Computed values

Ag₂Au₃Sn (space group R32) by HSE06 → calculated band gap 0.0 eV
CuSn2GaO4 (space group C2/m), +1% uniaxial strain along [001] by r2SCAN → calculated band gap 1.2 eV
LuSeO3F (space group P21/m) by PBEsol → calculated band gap 3.7 eV
HTeTl (space group P1̄), +1.6% biaxial strain parallel to (100) by HSE06 → calculated band gap 0.4 eV